{"compound": "Sr2SnI6", "space_group": "C2/m", "method": "rVV10", "volume [Å^3/atom]": 44}